Computed values

hexagonal MoP, structure optimized with r2SCAN
functional: PBEsol
vF (Fermi-surface average): 6.72 ×10⁵ m/s

diamond-cubic Ge, H_i-Si_Ge, at the measured lattice, charge -1, atom: Si with 1 H at 1.57 Å and 4 Ge at 2.39 to 2.66 Å, part of the defect
functional: r2SCAN
ground-state Bader charge of Si: 0.92 e

baddeleyite (ZrO2), La_Zr defect, charge 0, spin 1/2, about C1 symmetry, nucleus: Zr with 7 O at 2.06 to 2.26 Å, 6.83 Å from the atom with the most spin
functional: DD-PBE0 on HSE06 geometries
remark: a lower, rearranged state exists; the isotropic part is numerically unsure by about 3 MHz; the isotropic part lacks core polarization
⁹¹Zr Fermi contact term A_iso: -1.89 MHz

EtCpH* on Ru(10-11), EtCpH: 1-ethylcyclopentadiene
functional: detailed balance with unit sticking on RPBE//rev-vdW-DF2
remark: the same calculation in rev-vdW-DF2 missed its lab check on binding energies
log10 k_des(200 °C) in s⁻¹: 10.3
log10 k_des(300 °C) in s⁻¹: 11.9
log10 k_des(400 °C) in s⁻¹: 12.9

a-InGaZnO4 containing one V_O, averaged over sites, EF = CBM, ½O2 reference
functional: HSE06 (relaxed in HSE06)
remark: a learned potential made the glass; not checked against measurements
formation energy in charge state +2: 3.31 eV

Ta(NH)F4* → TaNF4* + H* on the N-terminated ε-TaN(10-11) surface
functional: harmonic transition-state theory on r2SCAN+rVV10//rev-vdW-DF2
remark: the same calculation in rev-vdW-DF2 missed its lab check on barriers
log10 k_fwd (s⁻¹) at 200 °C: 4.8
log10 k_fwd (s⁻¹) at 300 °C: 6.4
log10 k_fwd (s⁻¹) at 400 °C: 7.5
lg(k_rev/s⁻¹) at 300 °C, site-normalised, unit coverages: -2.8

layered hexagonal (held flat) AlN with Zn on 25% of the cation sites and Hf on 25% of the cation sites, stress-free, one quasi-random Al24Zn12Hf12N48 cell
functional: r2SCAN
remark: the same calculation in HSE06 missed its lab check
calculated band gap (counting any defect levels): 1.40 eV

4-atom Cu cluster on the Rh(111) surface, lowest-lying isomer found, unreacted with the support
functional: PBEsol
remark: the same calculation in r2SCAN+rVV10 missed its lab check
Eb = [n E_adatom/slab − E_cluster/slab − (n − 1) E_slab]/n: 0.33 eV
detachment energy of one atom to an isolated adatom: 0.48 eV
formation energy per atom with respect to bulk metal: 0.32 eV
energy released per atom on forming the adsorbed cluster from free gas-phase atoms (positive if exothermic): 3.75 eV
energy to split into supported clusters of 2 and 2 atoms: 0.78 eV

gas-phase reaction AlMeCl2(OMe2) → AlMeCl2 + Me2O
functional: PBE0-D3(BJ)
remark: this method missed its lab check
BDE_298: 111.5 kJ mol⁻¹
reaction entropy at 298 K and 1 bar: 157 J/(mol K)

one Mo atom on free-standing monolayer 1H-MoS2 with one Mo vacancy, initial adsorption site, periodic layer of 80 atoms per supercell
functional: r2SCAN+rVV10
energy of the highest occupied state referenced to the atom-side vacuum level: -6.17 eV
lowest unoccupied level relative to vacuum on the atom side: -4.39 eV

reaction of Ga(CH3)3 with H2O2 to form Ga(CH3)2(OOH) and CH4 in the gas phase
functional: transition-state theory with Eckart tunneling on ωB97M-V//ωB97X-D3(BJ)
remark: this method missed its lab check on rates
log10 of the high-pressure-limit rate constant (cm³ molecule⁻¹ s⁻¹) at 100 °C: -18.7
log10 of the high-pressure-limit rate constant (cm³ molecule⁻¹ s⁻¹) at 200 °C: -17.7
log10 of the high-pressure-limit rate constant (cm³ molecule⁻¹ s⁻¹) at 300 °C: -17.0
log10 of the high-pressure-limit rate constant (cm³ molecule⁻¹ s⁻¹) at 400 °C: -16.4

amorphous Ga2O3, Ga atom (neighbours O at 1.80, 1.84, 1.87 and 1.88 Å; nearest metal Ga at 3.13 Å; 4.11 Å from the defect) at an O vacancy (charge +1; the missing O was bonded to 3 Ga; nearest metals Ga at 1.6 Å, Ga at 2.8 Å, Ga at 2.9 Å, Ga at 3.2 Å and Ga at 3.3 Å)
functional: LAK on r2SCAN geometries
remark: not checked against measurements; a learned potential made the glass; the isotropic part lacks core polarization; this form is never the stable one in HSE06
isotropic ⁶⁹Ga hyperfine interaction A_iso: 129 MHz
⁶⁹Ga hyperfine tensor eigenvalue closest to zero: 124 MHz
intermediate-magnitude principal component of the gallium-69 hyperfine interaction: 125 MHz
largest-magnitude ⁶⁹Ga A-tensor principal component: 138 MHz

wurtzite-structure ZnO with 16.7% of its cation sites occupied by Mg, (0001) film under -1% biaxial strain, one quasirandom Zn40Mg8O48 supercell, lowest of the unconstrained polarization-reversal paths found, 48 f.u. reversed
functional: r2SCAN
remark: not checked against measurements
polarization switching barrier: 61.7 meV per formula unit

the gas-phase dissociative electron attachment e⁻ + RuF2(CO)2 → RuF(CO)2⁻ + F
functional: r2SCAN-D4//ωB97X-D3(BJ)
remark: not checked against measurements; a ground state's spin is unsure
0 K thermochemical threshold energy: 0.93 eV

amorphous SiO2 with 4.1 OH per nm², reaction O-H* + O-Hf(C5H5)(NMe2)2* → (O)2Hf(C5H5)(NMe2)* + HNMe2 (later ligand exchange; following O-H* + HfCp(NMe2)3 → O-Hf(C5H5)(NMe2)2* + HNMe2; the grafted Hf is bonded to one O of the surface), 1.45 nm² cell
functional: RPBE//r2SCAN+rVV10
remark: not checked against measurements; one patch of a glass that a learned potential made
ΔE_rxn (separated products): -0.39 eV
pre-desorption reaction energy (to adsorbed products): 0.01 eV
energy cost of desorbing the gaseous product from the surface: -0.40 eV

the aqueous cleavage of the Si-N bond of Si(NHSiH3)2(NH2)-NH2 (a cluster model of silicon nitride) by HF, 3 further explicit waters, etchant at 1 mol/L, associative path
functional: r2SCAN-D4/SMD//B3LYP-D4
remark: this method missed its lab check
Gibbs free energy of the reactant complex relative to the separated reactants at 25 °C: -6.5 kJ mol⁻¹
Gibbs free energy of the first transition state (Si-F bond formation) relative to the separated reactants at 25 °C: 11.2 kJ mol⁻¹
relative free energy ΔG of the adduct IM1 at 25 °C (separated reactants taken as zero): -49.9 kJ mol⁻¹
relative free energy at 25 °C of the adduct formed as the second intermediate, with the sum of the isolated reactants set to zero: -50.2 kJ mol⁻¹
relative free energy of TS2 at 25 °C (Si-N cleavage, separated reactants taken as zero): -25.9 kJ mol⁻¹
ΔGPC relative to isolated reactants (T = 25 °C): -95.7 kJ mol⁻¹

perovskite SrTiO3, (001) film clamped to the lattice of SrIrO3, space group Ima2, pseudocubic axes a ≤ b, single domain at 0 K and fixed strain
functional: PBEsol
remark: the same calculation in r2SCAN+rVV10 missed its lab check; a very soft mode makes the permittivity uncertain normal to the film; the cell is polar, so this may be a frozen ferroelectric's response; omits the quantum motion that keeps real SrTiO3 non-polar
isotropic average of the static dielectric tensor: 191
static k value in the film thickness direction: 288
εs along a: 143
static εr along b: 143
static permittivity εc: 288

OSG network (SiCOH) of composition Si22C22O33H66 with as many CH3 groups as silicon atoms, reaction Si-O + H2O → Si-OH + H-O of one molecule with one Si-O bond, one bond selected for low ETS, r = 1.62 Å, θ(Si–O–Si) = 152°, nearest neighbors of attacked Si: 3 O and 1 C, of leaving O: 2 Si
functional: r2SCAN+rVV10
remark: the glass is a bond-switching model
ΔZPE of the pre-reaction complex (vs. free molecule + bare glass): 0.10 eV
ΔZPE‡ relative to the separated gas molecule and glass host: 0.01 eV
ΔE_ZPE for the reaction (starting from the free gas and the empty glass): 0.11 eV

the reaction H2O* + I* → HI* + OH* on Si-terminated PtSi(011) (axes b < a < c)
functional: harmonic transition-state theory on optB88-vdW//rev-vdW-DF2
remark: the same calculation in rev-vdW-DF2 missed its lab check on barriers
log10 of the forward rate constant in site⁻¹ s⁻¹ at 200 °C and unit coverages: 9.8
log10 of the forward rate constant in site⁻¹ s⁻¹ at 300 °C and unit coverages: 10.2
log10 of the forward rate constant in site⁻¹ s⁻¹ at 400 °C and unit coverages: 10.6
lg(k_rev/s⁻¹) at 300 °C, site-normalised, unit coverages: 10.8

4H-SiC (P63mc, #186), Si_C-C_Si, 4H polytype, charge 0, Cs symmetry, local vibrational mode: the 3rd highest of 4, in a phonon gap
functional: r2SCAN
remark: its lab check passed, but had no case like this
harmonic wavenumber ν̃: 707 1/cm
harmonic frequency with ¹³C substituted for ¹²C at the defect C atom: 704 1/cm

zinc-blende SiGe (F-43m), interstitial He, an ordered alloy, in the lowest form on its migration path
functional: PBEsol
remark: a rival form or path lies close; not checked against measurements
relaxation volume in charge state 0: 4.1 Å³

amorphous InGaZnO_x (In/Ga/Zn molar ratio 2/1/1), O atom (bonded to 1 In and 2 Ga; 2.72 Å from the defect) at an O vacancy holding one H (charge -1; as H on metal; the missing O was bonded to 3 In and 1 Zn; nearest metals Ga at 1.6 Å, In at 1.7 Å, In at 2.4 Å, Zn at 3.0 Å and In at 3.6 Å)
functional: r2SCAN
remark: such values missed their lab check; a learned potential made the glass; metals trap two of the electrons, and in HSE06 such forms are almost never as stable as charge +1
¹⁷O NMR quadrupolar coupling parameter C_Q: 4.72 MHz
quadrupolar asymmetry: 0.57

Sc solute at the Σ9(221)[1-10] STGB in fcc Cu, area per solute atom of 0.77 nm²
functional: PBEsol
remark: only its sign in r2SCAN was checked against measurements
Rice-Wang change in work of separation per solute atom, solute left in its as-cleaved position (negative if embrittling): 0.16 eV

amorphous InGaZnO_x (In/Ga/Zn molar ratio 5/1/3), O atom (neighbours Ga at 1.80 Å (which has 3 O), Zn at 1.91 Å (4 O), Zn at 1.96 Å (4 O); 2.73 Å from the defect) at an O vacancy holding one H (charge -1; as H on metal; the missing O was bonded to 2 In, 1 Ga and 1 Zn; nearest metals Ga at 2.0 Å, In at 2.2 Å, In at 2.2 Å, Zn at 2.3 Å and In at 3.4 Å)
functional: LAK ΔSCF on r2SCAN geometries
remark: not checked against measurements; a learned potential made the glass; it may ionize in a larger cell; metals trap two of the electrons, and in HSE06 such forms are almost never as stable as charge +1; without the cell's charged background, about 0.2 eV higher per unit of positive charge
core-electron binding energy shift ΔCEBE of O 1s from the O mean in the defect-free film: -0.13 eV

an isolated pair of neutral Ti and Sr atoms, lowest electronic state found, head-on collision, by centre-of-mass energy
functional: scalar-relativistic LDA
remark: not checked against measurements
r_min(E = 1 eV): 1.978 angstrom
r_min(E = 3 eV): 1.817 angstrom
r_min(E = 10 eV): 1.578 angstrom
r_min(E = 30 eV): 1.334 angstrom
r_min(E = 100 eV): 1.053 angstrom
r_min(E = 300 eV): 0.810 angstrom

Cs + Tl system (two neutral atoms in free space), collision: head-on, energy: CM frame, electronic state: lowest found
functional: scalar-relativistic Hartree-Fock
remark: not checked against measurements
r_min(E = 300 eV): 1.062 angstrom
r_min(E = 1000 eV): 0.794 angstrom
r_min(E = 3000 eV): 0.581 angstrom

surface-bound MoCl3 on silicon-terminated Mo3Si(110)
functional: rev-vdW-DF2
remark: this method missed its lab check on binding energies
adsorption Gibbs free energy ΔG_ads(T, p) at T = 200 °C and p = 10 Pa, harmonic approximation: -2.77 eV
adsorption Gibbs free energy ΔG_ads(T, p) at T = 300 °C and p = 10 Pa, harmonic approximation: -2.48 eV
adsorption Gibbs free energy ΔG_ads(T, p) at T = 400 °C and p = 10 Pa, harmonic approximation: -2.20 eV

NiAs-type NiBi
functional: r2SCAN + Boltzmann transport
remark: this method missed its lab check
phonon-limited electrical resistivity along a at 373 K: 11.8 uOhm cm
ρc(373 K), phonon-limited: 16.0 uOhm cm
phonon-limited electrical resistivity at 373 K, averaged over directions: 12.9 uOhm cm

otherwise Cl-terminated Si(001)-2×1, band of the symmetric As-Cl stretch of Cl bonded to As (one mode per cell) at the reacting site after the step AsCl3(g) → AsCl2* + Cl* (at the two atoms of one dimer (bare Si and bare Si)), in-plane cell area of 2.4 nm²
functional: rev-vdW-DF2
remark: the product may have lower forms
average interatomic distance in the bonds that stretch: 2.201 angstrom

amorphous In-Ga-Zn oxide (In:Ga:Zn = 2:1:2), O atom (bonded to 2 In, 1 Ga and 1 Zn; 3.47 Å from the defect) at interstitial H (charge -1; as a hydroxyl; nearest metals Ga at 2.3 Å, In at 2.4 Å, In at 2.6 Å, Zn at 2.7 Å and In at 2.9 Å)
functional: LAK on r2SCAN geometries
remark: such values missed their lab check; a learned potential made the glass; metals trap two of the electrons, and in HSE06 such forms are almost never as stable as charge +1
¹⁷O NMR quadrupolar coupling parameter C_Q: -2.88 MHz

alpha-Si3N4, Ta_Si defect, Wyckoff 6c, CN = 4 (N), d_avg = 1.74 Å
functional: HSE06
remark: spin-orbit coupling matters here, and is left out; less sure for a partly filled d or f shell; the carriers may be the host's own; a charge may not be stable; the host's gap may be too narrow; this method missed its lab check
E(3-/4-) - E_VBM: 5.82 eV
E_CBM - E(3-/4-): 0.31 eV

rutile SnO2 (P42/mnm, #136), W_i defect
functional: r2SCAN with HSE06 band edges
remark: a lower state may be missing; an unsure finite-size correction; the guest may have taken a host atom's site
0–0 transition energy for electron capture starting from charge state +6: 1.72 eV
relaxation energy for electron capture in charge state +6: 0.71 eV
average phonon energy for electron capture in charge state +6: 62 meV
Huang–Rhys factor (lower bound) for electron capture in the +6 charge state: 11.4
classical CC-diagram barrier to nonradiative electron trapping by a defect of charge +6: 0.36 eV
free-to-bound emission linewidth at 300 K (electron capture in charge state +6): 0.54 eV